Simulation summary

N at the O position (N_O) in OZn (charge 0, Cs but nearly C3v symmetry, atom: the defect's N, with 4 Zn as neighbours) was studied in HSE06 at r2SCAN's lattice, where its single-atom (Einstein) wavenumber (stiffest axis, with all other atoms held) equals 470 cm-1. Within HSE06 on r2SCAN geometries, a Ga atom (bonded to 5 O; 2.33 Å from the defect) at interstitial H (charge -1; as a hydroxyl; nearest metals Zn at 2.3 Å, Ga at 2.3 Å, In at 2.6 Å, Ga at 2.7 Å and Ga at 3.2 Å) in InGaZnO4 in the amorphous phase (remark: such values missed their lab check; a learned potential made the glass; it may ionize in a larger cell; metals trap two of the electrons, and in HSE06 such forms are almost never as stable as charge +1; includes a lasting rearrangement of the glass; the sign means little, as η is near 1) is found to have a quadrupole coupling C_Q of ⁷¹Ga of -16.3 MHz. the Co/Si-terminated CoSi(100) surface dosed with Co(acac)2 and then SiH2I2 during thermal ALD of CoSi (doses: 10 Pa for 2 s then 100 Pa for 10 s, with 5 s purges, acac: acetylacetonate) was studied in a mean-field microkinetic model on RPBE//rev-vdW-DF2 (worse than guessing on published processes) (remark: this model missed its lab check; growth from the precursor alone may be false; the model has no sink for the precursor's carbon, so any that stays limits growth; some by-products' volatility is assumed; no growth of CoSi; that may be false, as this functional puts deposition too far uphill), where its net Co growth per cycle (400 °C) equals 0.00 atoms/nm² and its net Si growth per cycle (400 °C) equals 0.00 atoms/nm². Within RPBE//r2SCAN+rVV10, the reaction Al(PMe3)* + 3 F* → Al vacancy + AlF3(PMe3)(g) at a top Al atom (originally bonded to 2 O and 2 F) on amorphous-phase Al2O3, θ(F) = 7.2 nm⁻² (1.11 nm² cell) (remark: not checked against measurements; one patch of a glass that a learned potential made; the surface is metastable, as it has a lower form) is found to have a desorption energy of the etch product of 1.20 eV. (010)-oriented α-phase MoO3 (initially adsorbate-free) with 2 F substituted per O removed, at 3.1 O removed per nm² (1.29 nm² cell) was studied in r2SCAN+rVV10 (remark: a rebuilt layer, which a real surface needn't reach; the slab may be too thin), where its highest occupied level of the slab's upper half (relative to vacuum) equals -8.99 eV and its lowest unoccupied level of the slab's upper half (relative to vacuum) equals -6.60 eV. the aqueous cleavage of the Si-O bond of Si(CH2Cl)(OH)2-OSiH3 (a cluster model of a low-k film or a silane's monolayer) by HF with H3O⁺ (3 further explicit waters, etchant at 1 mol/L, its parts already together, associative path) was studied in r2SCAN-D4/SMD//B3LYP-D4 (remark: this method missed its lab check), where its Gibbs energy barrier at 25 °C (largest rise from the reactants or any minimum reached first) equals 64.7 kJ/mol and its log10 of the Eyring rate per bond in s⁻¹ (25 °C, 1 mol/L of preassociated etchant) equals 1.5. Within r2SCAN+rVV10, wurtzite ZnO with Be on 8.33% of the cation sites ((0001) film at -3% biaxial strain, one quasi-random Zn44Be4O48 cell, single domain) is found to have a clamped-ion piezoelectric constant e33 of -0.73 C/m², an internal-strain part of the piezoelectric constant e33 of 1.67 C/m² and a clamped-ion elastic constant C33 of 381 GPa. Within r2SCAN-D4//ωB97X-D3(BJ), the gas-phase dissociative ionization e⁻ + WCl5(AsH3) → WCl5⁺ + AsH3 + 2 e⁻ (remark: not checked against measurements) is found to have a thermochemical threshold energy at 0 K of 8.78 eV. A C interstitial (C_i) in AlN (charge 0, spin 1, about Cs symmetry, nucleus: N with 4 Al at 1.86 to 1.90 Å, 2.98 Å from the atom with the most spin, mean of 2 alike) was studied in HSE (remark: the ground state is unsure), where its net p spin on the atom (in its PAW sphere) equals 0.018 electrons. Si at the bcc Mo Σ5 (210)[001] symmetric tilt GB (most stable site, one solute atom per 0.89 nm²) was studied in r²SCAN, where its shortest Si-Mo distance from the solute equals 2.48 Å, its Bader charge of the Si solute equals -0.65 e and its Voronoi volume of the Si solute equals 13.2 Å³. Within rev-vdW-DF2, SiBr adspecies on the Si termination of C54 TiSi2(111) (remark: this method missed its lab check) is found to have a formation energy (against SiH4(g), HBr(g) and H2(g)) of -1.09 eV. the gas-phase reaction IrCp(CO)2 + H2 → IrH(CO)2 + CpH was studied in ωB97M(2)//PBE0-D3(BJ) (remark: not checked against measurements), where its reaction enthalpy at 298 K equals 235.5 kJ/mol.